DFT results

r²SCAN+rVV10 predicts that N incorporated on the O sublattice (site 1 of 3) in C-type Yb2Si2O7 (14.3% N-doped) has a DOS near EF (about ±0.4 eV) of 0.448 states/eV per atom.
MS0 predicts that a neutral As-on-C antisite (next to 6 Nb) in ZrNbCAs [P-3m1] (32-atom cell) has a DOS near EF (about ±0.4 eV) of 0.253 states/eV per atom.
HISS predicts that a neutral Au-on-Sn antisite (site 4 of 4) in Au3Cu5Sn8 [P-3m1] (48-atom cell) has a DOS near EF (about ±0.4 eV) of 0.279 states/eV per atom.
r2SCAN meta-GGA gives vanadium incorporated on the Nb sublattice in C15 Cr2Nb (1 in every 8 substituted) a DOS near EF (about ±0.4 eV) of 1.047 states/eV per atom.
r²SCAN+rVV10 gives Ba3ScTa2O9 [P-3m1] a DOS near EF (about ±0.4 eV) of 0.193 states/eV per atom.
optPBE-vdW predicts that Zr incorporated on the Sc sublattice in Ga2IrSc [P2_1/m] (1 in every 8 substituted) has a DOS near EF (about ±0.4 eV) of 0.570 states/eV per atom.
SCAN+rVV10 predicts that Al6Cu2NiPt [Cm] has a DOS near EF (about ±0.4 eV) of 0.215 states/eV per atom.
HSE06 hybrid DFT predicts that IrCo3Ta4Ge4 [R3m] (remark: doubtful: the average over energy may be far from the value at the Fermi level itself, and can even change the other way) has a DOS near EF (about ±0.4 eV) of 0.298 states/eV per atom.
HSE06 hybrid DFT predicts that a neutral C-site vacancy in V2CGe [R3m] (supercell of 28 atoms) has a DOS near EF (about ±0.4 eV) of 0.392 states/eV per atom.
r²SCAN+D3(BJ)-ATM predicts that a neutral I-site vacancy (site 1 of 3) in CuI3 [P-1] (supercell of 32 atoms) has a DOS near EF (about ±0.4 eV) of 0.562 states/eV per atom.
WC gives the neutral H interstitial in Zn2PdZr2 [P4/mbm] (supercell of 30 atoms) a DOS near EF (about ±0.4 eV) of 0.763 states/eV per atom.
HSE06 hybrid DFT predicts that Al incorporated on the Zn sublattice in ZnCo4Sc [F-43m] (1 in every 4 substituted) has a DOS near EF (about ±0.4 eV) of 0.378 states/eV per atom, an electron spin polarization in an energy window around EF of -4.26 %, a total spin magnetic moment of the cell of 28.62 Bohr magnetons and a maximum site-projected spin moment of 2.097 Bohr magnetons.
PBEsol+SOC predicts that GdPd2Si2 [Fmmm] has a DOS near EF (about ±0.4 eV) of 0.609 states/eV per atom, a maximum site-projected spin moment of 6.759 Bohr magnetons and a highest atom-resolved orbital moment mL in absolute value of 0.050 Bohr magnetons.
r2SCAN meta-GGA gives BiAg4Mg4Sb3 [I4mm] a DOS near EF (about ±0.4 eV) of 0.143 states/eV per atom and a mixing energy relative to MgAgBi and MgAgSb in the P4/nmm structure of 4.651 meV per atom.
GGA-PBEsol gives a neutral W-site vacancy in WTiB2 [Amm2] (supercell of 28 atoms) a DOS near EF (about ±0.4 eV) of 0.291 states/eV per atom.
HSE06 hybrid DFT predicts that Fe substituting for Ru in YRu4P2 [P42/mnm] (1 in 16) has a DOS near EF (about ±0.4 eV) of 0.442 states/eV per atom, an electron spin polarization in an energy window around EF of -6.14 %, a total spin magnetic moment of the cell of 5.937 Bohr magnetons and a maximum site-projected spin moment of 3.392 Bohr magnetons.
DFT-LDA predicts that a neutral Pt vacancy (next to 12 Pt) in MoPt3 [P4/mmm] (36-atom cell) has a DOS near EF (about ±0.4 eV) of 0.878 states/eV per atom.
DFT-LDA gives a neutral C interstitial in Pt9Zn2Sn [P4/mmm] (24-atom cell) a DOS near EF (about ±0.4 eV) of 0.542 states/eV per atom.
DFT-LDA gives TlNaSbCl6 [P312] a DOS near EF (about ±0.4 eV) of 0.288 states/eV per atom.
GGA-PBEsol predicts that Co incorporated on the Pd sublattice (4-fold site) in RhPd3Y2Ge4 [C222] (1 in every 9 substituted) (remark: doubtful: it relaxed to a cell whose proportions differ from the given one's by over 8%) has a DOS near EF (about ±0.4 eV) of 0.490 states/eV per atom.
BEEF-vdW predicts that CuPdSrAsSb [Cmme] has a DOS near EF (about ±0.4 eV) of 0.437 states/eV per atom.
r2SCAN meta-GGA gives Ru substituting for Fe in Mn3FeSi4 [R3] (1 in 4) a DOS near EF (about ±0.4 eV) of 0.408 states/eV per atom, an electron spin polarization in an energy window around EF of -41.15 %, a total spin magnetic moment of the cell of 28.74 Bohr magnetons and a maximum site-projected spin moment of 2.367 Bohr magnetons.
r2SCAN meta-GGA gives Sb incorporated on the Cu sublattice in ZnCuBa2O4 [P4/mmm] (1 in every 4 substituted) a DOS near EF (about ±0.4 eV) of 0.267 states/eV per atom.
HSE06 hybrid DFT predicts that Cd incorporated on the Au sublattice in Au3Co2Ti3 [P-62m] (1 in every 9 substituted) has a DOS near EF (about ±0.4 eV) of 0.394 states/eV per atom.